## thermal ALD of TiSi2 on Si-terminated C54-TiSi2(111) from TiCpCl3, then SiH4, doses: 10 Pa for 2 s then 100 Pa for 10 s, with 5 s purges
a mean-field microkinetic model on rev-vdW-DF2 (worse than guessing on published processes) results
remark: this model missed its lab check; the model has no sink for the precursor's carbon, so any that stays limits growth; saturation is unsure, as dense layers rebuild the surface; no growth of TiSi2, with solid SiC favoured; that may be false, as this functional puts deposition too far uphill
net growth per cycle (GPC) of Si at 100 °C: 0.00 atoms/nm²
net growth per cycle (GPC) of Ti at 100 °C: 0.00 atoms/nm²
net growth per cycle (GPC) of Si at 200 °C: 0.00 atoms/nm²
net growth per cycle (GPC) of Ti at 200 °C: 0.00 atoms/nm²
net growth per cycle (GPC) of Si at 300 °C: 0.00 atoms/nm²
net growth per cycle (GPC) of Ti at 300 °C: 0.00 atoms/nm²

## thermal ALD, film: TaSi₂, starting surface: TaSi₂(101̄2), Si-terminated, pulse sequence: TaCl₅, Si₂Cl₆, H₂, doses: 10 Pa for 2 s then 100 Pa for 10 s then 100 Pa for 10 s, with 5 s purges
a mean-field microkinetic model on rev-vdW-DF2 (worse than guessing on published processes) results
remark: this model missed its lab check; some by-products' volatility is assumed; no growth of TaSi2; that may be false, as this functional puts deposition too far uphill
net growth per cycle (GPC) of Si at 100 °C: 0.00 atoms/nm²
net growth per cycle (GPC) of Ta at 100 °C: 0.00 atoms/nm²
net growth per cycle (GPC) of Si at 200 °C: 0.00 atoms/nm²
net growth per cycle (GPC) of Ta at 200 °C: 0.00 atoms/nm²
net growth per cycle (GPC) of Si at 300 °C: 0.16 atoms/nm²
net growth per cycle (GPC) of Ta at 300 °C: 0.083 atoms/nm²

## thermal ALD WSi₂ film deposited on a tetragonal, Si-terminated WSi₂(112) substrate by pulsing W((CH₃)₃CN)2(N(CH₃)₂)2 before Si₃H₈ in each cycle, doses: 10 Pa for 2 s then 100 Pa for 10 s, with 5 s purges
a mean-field microkinetic model on rev-vdW-DF2 (worse than guessing on published processes) results
remark: this model missed its lab check; growth from the precursor alone may be false; the model has no sink for the precursor's carbon, so any that stays limits growth; saturation is unsure, as dense layers rebuild the surface; no growth of WSi2, with solid Si3N4 favoured; that may be false, as this functional puts deposition too far uphill
net growth per cycle (GPC) of Si at 100 °C: 0.00 atoms/nm²
net growth per cycle (GPC) of W at 100 °C: 0.00 atoms/nm²
net growth per cycle (GPC) of Si at 200 °C: 0.00 atoms/nm²
net growth per cycle (GPC) of W at 200 °C: 0.00 atoms/nm²
net growth per cycle (GPC) of Si at 400 °C: 0.00 atoms/nm²
net growth per cycle (GPC) of W at 400 °C: 0.00 atoms/nm²

## thermal TiSi ALD (TiCl₄ → SiH₃N(CH₃)₂) on the Si-terminated (210) face of TiSi (axis convention b < c < a), doses: 10 Pa for 2 s then 100 Pa for 10 s, with 5 s purges
a mean-field microkinetic model on rev-vdW-DF2 (worse than guessing on published processes) results
remark: this model missed its lab check; saturation is unsure, as dense layers rebuild the surface; no growth of TiSi, with solid C favoured; that may be false, as this functional puts deposition too far uphill; not yet steady
net growth per cycle (GPC) of Si at 300 °C: 0.038 atoms/nm²
net growth per cycle (GPC) of Ti at 300 °C: 0.019 atoms/nm²